Calculated properties

Crystal; Space group; Method; Result; lab value
trigonal AgBiZnF₆; P-31c; r2SCAN shifted to the HSE06 gap + SOC; "refractive index n (λ → ∞) 1.68; clamped-ion dielectric permittivity ε(∞) 2.81; refractive index n (λ = 589 nm) 1.71; long-wavelength birefringence 0.064; optical anisotropy Δn (589 nm) 0.066; Abbe no. 32"; -
KTlZnF4; I4mm; r2SCAN shifted to the HSE06 gap; "refractive index n (λ → ∞) 1.67; clamped-ion dielectric permittivity ε(∞) 2.79; refractive index n (λ = 589 nm) 1.70; long-wavelength birefringence 0.010; optical anisotropy Δn (589 nm) 0.014; Abbe no. 35"; -
rhombohedral LaGaPo₂; R-3m; r2SCAN shifted to the HSE06 gap + SOC; "refractive index n (λ → ∞) 3.65; clamped-ion dielectric permittivity ε(∞) 13.3; refractive index n (λ = 589 nm) 4.90; long-wavelength birefringence 0.111; optical anisotropy Δn (589 nm) 0.069; direct absorption onset at α = 1 μm⁻¹ 1.28 eV"; -
tetragonal Ca₈H₂As₄O; I4/mmm; r2SCAN shifted to the HSE06 gap; "refractive index n (λ → ∞) 2.66; clamped-ion dielectric permittivity ε(∞) 7.09; refractive index n (λ = 589 nm) 3.08; long-wavelength birefringence 0.038; optical anisotropy Δn (589 nm) 0.196; direct absorption onset at α = 1 μm⁻¹ 2.20 eV"; -
KNO3 phase IV; Pnma; r2SCAN shifted to the HSE06 gap; "refractive index n (λ → ∞) 1.56; clamped-ion dielectric permittivity ε(∞) 2.44; refractive index n (λ = 589 nm) 1.58; long-wavelength birefringence 0.160; optical anisotropy Δn (589 nm) 0.172; Abbe no. 43"; refractive index 1.335 (at 589 nm, lower of two listed indices), size of the birefringence 0.172 (niter, single crystal, at 589 nm)
cubic Lu₂Pd₂O₇; Fd-3m; r2SCAN shifted to the HSE06 gap; "refractive index n (λ → ∞) 2.64; clamped-ion dielectric permittivity ε(∞) 6.95; refractive index n (λ = 589 nm) 2.85; Abbe no. 9.1; direct absorption onset at α = 1 μm⁻¹ 3.16 eV; calculated absorption onset relative to the band gap 0.35 eV"; -
monoclinic K₃PuSb₂Se₆; C2/m; r2SCAN+rVV10 shifted to the HSE06 gap; "refractive index n (λ → ∞) 2.69; clamped-ion dielectric permittivity ε(∞) 7.25; refractive index n (λ = 589 nm) 2.98; long-wavelength birefringence 0.293; optical anisotropy Δn (589 nm) 0.437; direct absorption onset at α = 1 μm⁻¹ 2.65 eV"; -
tetragonal CuInTeO₆; P4₂nm; r2SCAN shifted to the HSE06 gap; "refractive index n (λ → ∞) 2.47; clamped-ion dielectric permittivity ε(∞) 6.08; refractive index n (λ = 589 nm) 3.03; long-wavelength birefringence 0.031; optical anisotropy Δn (589 nm) 0.152; direct absorption onset at α = 1 μm⁻¹ 2.27 eV"; -
tetragonal RbMgP; P4/nmm; r2SCAN+rVV10 shifted to the HSE06 gap; "refractive index n (λ → ∞) 2.42; clamped-ion dielectric permittivity ε(∞) 5.84; refractive index n (λ = 589 nm) 2.66; long-wavelength birefringence 0.035; optical anisotropy Δn (589 nm) 0.065; direct absorption onset at α = 1 μm⁻¹ 2.51 eV"; -
tetragonal PmSmO₂Cl₂; P4mm; r2SCAN shifted to the HSE06 gap; "refractive index n (λ → ∞) 1.99; clamped-ion dielectric permittivity ε(∞) 3.95; refractive index n (λ = 589 nm) 2.02; long-wavelength birefringence 0.040; optical anisotropy Δn (589 nm) 0.042; Abbe no. 44"; -
La2H2ICl3; P3m1; r2SCAN+rVV10 shifted to the HSE06 gap; "refractive index n (λ → ∞) 2.01; clamped-ion dielectric permittivity ε(∞) 4.06; refractive index n (λ = 589 nm) 2.07; long-wavelength birefringence 0.096; optical anisotropy Δn (589 nm) 0.108; Abbe no. 25"; -
rhombohedral RaAl₂Sb₂O₇; R32; r2SCAN shifted to the HSE06 gap; "refractive index n (λ → ∞) 1.81; clamped-ion dielectric permittivity ε(∞) 3.27; refractive index n (λ = 589 nm) 1.85; long-wavelength birefringence 0.077; optical anisotropy Δn (589 nm) 0.092; Abbe no. 27"; -
monoclinic Li₂NpTiS₄; P2/m; r2SCAN shifted to the HSE06 gap; "refractive index n (λ → ∞) 4.16; clamped-ion dielectric permittivity ε(∞) 17.3; refractive index n (λ = 589 nm) 2.14; long-wavelength birefringence 2.766; optical anisotropy Δn (589 nm) 0.693; direct absorption onset at α = 1 μm⁻¹ 0.46 eV"; -
monoclinic KCoC₄O₄; C2/c; r2SCAN shifted to the HSE06 gap; "refractive index n (λ → ∞) 1.77; clamped-ion dielectric permittivity ε(∞) 3.14; refractive index n (λ = 589 nm) 1.83; long-wavelength birefringence 0.084; optical anisotropy Δn (589 nm) 0.095; Abbe no. 19"; -
rhombohedral Ca₂PbI₆; R-3m; r2SCAN+rVV10 shifted to the HSE06 gap; "refractive index n (λ → ∞) 2.13; clamped-ion dielectric permittivity ε(∞) 4.56; refractive index n (λ = 589 nm) 2.24; long-wavelength birefringence 0.022; optical anisotropy Δn (589 nm) 0.031; Abbe no. 14"; -
rhombohedral K₇PbBi₂B₁₅O₃₀; R32; r2SCAN shifted to the HSE06 gap + SOC; "refractive index n (λ → ∞) 1.64; clamped-ion dielectric permittivity ε(∞) 2.69; refractive index n (λ = 589 nm) 1.67; long-wavelength birefringence 0.016; optical anisotropy Δn (589 nm) 0.018; Abbe no. 33"; -